First-principles data

r2SCAN run on Fe2Pd5 (C2/c, monoclinic), (221) surface plane finished: γ_surf = 1.70 J m⁻²
r2SCAN run on rock-salt zirconium monoboride finished: mass per unit volume = 5.72 g cm⁻³, crystal binding energy relative to isolated atoms = 6.38 eV per atom, total DOS at the Fermi energy = 0.552 per eV per atom; vs expt.: density 6.48 g/cm³ (X-ray density)